Calculations on a bilayer of PtSSe (S-Pt-Se from the bottom) on GaS in AbbA AbC stacking (anion positions in capital letters, lowest plane first, strained to remove the lattice mismatch) with rev-vdW-DF2 (remark: not checked against measurements; sensitive to the choice of valence shells) yield a stacking energy relative to AbbA BcA of 86.14 meV per unit cell and a vdW gap d_vdW (atomic plane to atomic plane) of 3.677 Å. Calculations on the oxygen–nitrogen complex (O_P–N_P) in zincblende gallium(III) phosphide [F-43m, No. 216] (charge +1, Cs symmetry, local vibrational mode: the 5th highest of 6) with r2SCAN (remark: may lie within the host's longitudinal optical band) yield a fractional contribution of the defect's oxygen atom to the kinetic energy of the mode of 0.80 and a vibration angle of the defect's O atom from a ⟨110⟩ direction of 0 degrees.